{"formula": "BaV5O8", "sg": "P4/m, tetragonal", "xc": "DFT (LDA)", "remark": "doubtful: it includes the strain energy of another functional's geometry", "formation energy [eV/atom]": -2.8}
{"formula": "CuHg2AlTe4", "sg": "Pmn21, orthorhombic", "case": "-3% [100] uniaxial strain, lateral dimensions fixed", "xc": "DFT-r2SCAN", "onset of strong absorption (10 per μm) [eV]": 1.884, "reflectance at 589 nm [%]": 38.24, "refractive index at 589 nm": 3.967, "extinction coefficient at 589 nm": 1.011, "refractive index at 193 nm": 1.557, "extinction coefficient at 193 nm": 2.069}